First-principles data

Compound & System & Method & Remark & Result \\
\hline
rearranged configuration of F-bearing a-HfO$_2$ after HF adsorption at 1.7 molecules/nm² & 1.20 nm² surface cell & r²SCAN+rVV10 & a rebuilt layer, which a real surface needn't reach; from a provisional projection; one patch of a glass that a learned potential made & mean ICOHP prior to modification of the retained back-bonds to F and O neighbours, for surface Hf later bound to 1 newly introduced F -5.05 eV; ICOHP averaged over the intact back bonds from surface Hf carrying 1 added F to its F and O neighbors, after modification -5.08 eV \\
rearranged fluorinated monoclinic ZrO$_2$(-111) with surface F, after 2-for-1 replacement of oxygen by fluorine (0.8 O replaced per nm²) & 1.33 nm² surface cell & r²SCAN+rVV10 & a rebuilt layer, which a real surface needn't reach; from a provisional projection & mean ICOHP prior to modification of the retained back-bonds to F and O neighbours, for surface Zr later bound to 1 newly introduced F -3.73 eV; ICOHP averaged over the intact back bonds from surface Zr carrying 1 added F to its F and O neighbors, after modification -3.82 eV \\